[r2SCAN+U+rVV10] Ru₂Cr₂O₁₁ (R3̄c): energy of formation = -1.29 eV/atom
[r2SCAN+U] Co₁₁Li₂₂O₂₀F₄ (C2): energy of formation = -1.83 eV/atom
[r2SCAN+rVV10] Ge₂MoS₇ (C2): energy of formation = -0.46 eV/atom
[r2SCAN+rVV10] Mg3AgSb3 (Cm): energy of formation = -0.33 eV/atom
[r2SCAN+rVV10] In₃₃As₂₈S₇ (R3): energy of formation = -0.41 eV/atom
[r²SCAN] Re₂C (P6₃mc): energy of formation = -0.01 eV/atom
[r²SCAN] CaSi₂Sb (P1̄), treated as non-magnetic: energy of formation = -0.48 eV/atom
[r²SCAN] PtBaTe₂ (Cmcm): energy of formation = -1.08 eV/atom
[r2SCAN+rVV10] SrSeS2 (P-421m): energy of formation = -1.22 eV/atom
[GGA-PBEsol] MgFeAs (P4/nmm): energy of formation = -0.35 eV/atom
[r2SCAN+U] Al2VO4 (Cmcm): energy of formation = -3.00 eV/atom
[r2SCAN+rVV10] Ag3RuCl6 (P-1): energy of formation = -0.68 eV/atom
[r²SCAN] tetragonal CoBaS₂ (P4/nmm): energy of formation = -1.41 eV/atom
[r2SCAN+rVV10] BiSnF5 (Pc), no spin: energy of formation = -2.54 eV/atom
[r2SCAN+U] nickel(II) phosphate (Ni₃(PO₄)₂) (P2₁/c): energy of formation = -1.97 eV/atom
[HSE06+D3] BaSbS₂F (Pnma): energy of formation = -1.90 eV/atom
[r²SCAN] PbSi₆ (R3̄m): energy of formation = 0.03 eV/atom
[r2SCAN+rVV10] Ti₄ScP₅ (C2/c): energy of formation = -1.37 eV/atom
[r²SCAN] Ti₂ZnBaN₄ (R3): energy of formation = -1.23 eV/atom
[r²SCAN] Sr₂SbF (R3̄m): energy of formation = -2.03 eV/atom
[r2SCAN+rVV10] Sn₂YbPb₃S₈ (P1): energy of formation = -0.79 eV/atom
[r²SCAN] Ag2MgHfO4 (Pnnm): energy of formation = -2.22 eV/atom
[r²SCAN] Cu₃SiO₃ (P1): energy of formation = -1.44 eV/atom
[r²SCAN] Pb₂In₂BaSb₂ (R3̄m): energy of formation = -0.41 eV/atom
[r²SCAN] GaPdAg₃O₄ (P2₁/m): energy of formation = -0.81 eV/atom
[r²SCAN] ReWN₂ (P3̄m1): energy of formation = -0.12 eV/atom
[r2SCAN+rVV10] PtSnO₆C (Pmn2₁): energy of formation = -1.28 eV/atom
[r2SCAN+rVV10] TlInO₄H₂ (Pm): energy of formation = -1.28 eV/atom
[r²SCAN] Mo₂Hf₂N (P4/nmm): energy of formation = -0.68 eV/atom
[r2SCAN+rVV10] Zn₃Fe₃As₄ (Pmm2): energy of formation = -0.07 eV/atom
[r²SCAN] AuLa₂Ge₂ (I4₁/amd): energy of formation = -0.90 eV/atom
[r²SCAN] ZrMg₃O₅ (P1̄): energy of formation = -3.17 eV/atom